First-principles data

Compound & Space group & System & measured & Functional & Remark & Result \\
\hline
Ti$_5$Co$_4$Ag & P4/mmm & - & - & SevenNet-0 (machine-learned potential) & - & elastic constant C44 35.01 GPa; Poisson's ratio (Hill average) 0.421; longitudinal speed of sound in a polycrystal 5.089 km/s; transverse speed of sound in a polycrystal 1.884 km/s; elastic Debye temperature 263.7 K \\
Bi4Te4SeS & P2/m & -1.5% uniaxial strain along [010] & - & HSE06+D3 & - & lattice constant a 7.410 Å; lattice constant b 4.198 Å; lattice constant c 10.57 Å; density 7.587 g/cm³; mean distance to the nearest neighbour 3.014 Å; shortest distance from Bi to its first shell of neighbours 3.000 Å \\
Y$_2$MnB$_2$C$_2$ & Ibam & - & - & GGA-PBE & - & lattice constant a 7.903 Å; lattice constant b 9.786 Å; lattice constant c 5.238 Å \\
RhSnTe & P2$_1$/c & external pressure of 0.5 GPa & - & HSE & - & theoretical smallest direct gap 0.696 eV \\
Ba$_6$Zn$_2$CdIn$_3$ & Immm & - & - & HSE & - & volume 37.8 Å³/atom \\
Sr$_2$Pd$_3$Ag$_4$ & Fmmm & - & - & GGA-PBEsol & - & lowest optical phonon at the zone centre (negative if imaginary) 34.45 cm⁻¹ \\
CuNiO2 & R-3m & on the lattice of CuFeO2 & - & HSE & doubtful: a control may not isolate what it is meant to, or may not be quite as described & largest spin moment on one atom 1.300 μB \\
BaAg$_2$ZnSb & Imm2 & - & - & GGA-PBEsol & - & volume 24.1 Å³/atom \\
Sr2Ni2SiGe5 & Amm2 & - & - & MACE-MPA-0 (machine-learned potential) & - & energy of formation -0.47 eV/atom \\
platinum & - & - & density 21.4 g/cm³ (fcc, 293 K), a = 3.923 Å (cubic, 300 K) & GGA-PBEsol & - & density 21.58 g/cm³; mean distance to the nearest neighbour 2.769 Å; lattice constant a 3.916 Å; mean distance from the Pt site to its 12 nearest neighbours 2.769 Å \\
MgCu$_5$S$_5$Se & P3m1 & - & - & r2SCAN+D4 & - & density of states within about 0.4 eV of the Fermi level 0.669 states/eV per atom \\
MnPtNi$_2$ & P4/mmm & fixed MnPtPd$_2$ cell & - & HSE03 & - & theoretical band gap 0.00 eV \\